When a (100) slab of Pt₅Ge₂ (No. 15) is calculated with BEEF-vdW, on RPBE's structures, the energy of adsorption E_ad of oxygen at the BEEF-vdW level is 1.23 eV, the BEEF-vdW adsorption energy of CO is -1.00 eV and the difference in adsorption energies (O minus CO) at the BEEF-vdW level is 2.23 eV.
When AgInSeS (No. 24) is calculated with r2SCAN+rVV10, the calculated density is 5.38 g/cm^3, the energy above the convex hull of competing phases is 14 meV per atom and the cohesive energy is 3.41 eV/atom.
We ran r2SCAN+rVV10 on a (110) slab of beta-NiZn (No. 221) and found that its E_surf is 1.96 J m⁻².
We ran r2SCAN on a (111) slab of LaMgAl₄ (No. 216) and found that its E_surf is 0.68 J m⁻².
We ran r2SCAN on a (103) slab of ErWC₂ (No. 62) and found that its work function φ is 3.53 eV.
We ran HSE06 on Pb7CdTi8O24 (Pm-3m) and found that its computed bandgap is 2.71 eV.
When As on Ge's site in Ga2GeS (I-42d) is calculated with a hydrogen-like model (on r2SCAN's band mass) (remark: a hydrogen-like estimate), the HSE06 donor ionization energy is 0.01 eV and the deepest defect transition level measured from the nearer of the VBM and CBM (HSE06) is 0.01 eV.
We ran HSE06 on Li₂HfWO₆ (No. 146) and found that its computed bandgap is 4.67 eV.